formula, symmetry, case, theory, remark, result
Sc₃As₂Bi, P6₃/mmc, lattice fixed to that of Sc₃P₂Bi, PBEsol, -, computed Eg 0.00 eV
PdCsO₆I, P312, -, PBEsol, doubtful, orientationally averaged effective hole mass (harmonic average) 4.874 m0
Lu₂PBi, P4/nmm, -, HSE06, -, formation enthalpy -0.98 eV atom⁻¹
Al2PAs, Pmn21, -, GW (G0W0@HSE06), -, computed Eg 2.48 eV